Computed values

compound	theory	remark	result
lithium iodide (100) on a SrCaSn(001) substrate	r2SCAN+rVV10	-	work of separation 0.540 J m⁻²; shortest interfacial contact distance 2.68 Å; interfacial dipole energy -0.343 eV
nickel(100) on a calcium oxide (100) substrate	r2SCAN+rVV10	this method failed a lab check: work of separation	work of separation 1.44 J m⁻²
calcium selenide (100) on a BaMg₂Bi₂(0001) substrate, fit 2	r2SCAN+rVV10	-	work of separation 0.744 J m⁻²; shortest interfacial contact distance 2.67 Å; interfacial dipole energy -0.727 eV
Cu₂SiS₃(010) on a germanium monosulfide (001) substrate	r2SCAN+rVV10	-	work of separation 0.433 J m⁻²; shortest interfacial contact distance 2.19 Å; interfacial dipole energy 0.245 eV
Nb₄O₅(100) on a calcium sulfide (100) substrate	r2SCAN+rVV10	this method failed a lab check: work of separation	work of separation 1.13 J m⁻²
yttrium phosphate (100) on a scandium vanadate (100) substrate	r2SCAN+rVV10	-	work of separation 1.77 J m⁻²; shortest interfacial contact distance 2.18 Å; interfacial dipole energy -0.297 eV
iridium(001)/BaO-terminated barium zirconate (001) interface	r2SCAN+rVV10	this method failed a lab check: a work of adhesion's change between two substrates	work of separation 1.31 J m⁻²; min(W_sep, 2γ_metal) 1.31 J m⁻²; wetting angle 129 degrees
sodium bromide (100) on a magnesium selenide (100) substrate	r2SCAN+rVV10	-	work of separation 0.232 J m⁻²; shortest interfacial contact distance 3.06 Å; interfacial dipole energy -0.291 eV